Simulation summary

At the Boltzmann equation in the hybrid HSE06 level, ScHO [P21/c] shows a coherence (tunnelling) conductivity normalised to total κ<sub>L</sub> at room temperature (HSE06 + BTE) of 1.14 %, a ratio of largest to smallest principal lattice thermal conductivity at room temperature from the phonon Boltzmann equation at the HSE06 level of 2.08, a lattice thermal conductivity along the least conductive direction at room temperature (BTE, HSE06) of 18.07 W/m·K, a HSE06-BTE average phonon linewidth normalized by frequency at room temperature of 1.04 % and an average lattice thermal conductivity at room temperature (HSE06) of 28.2 W/m·K.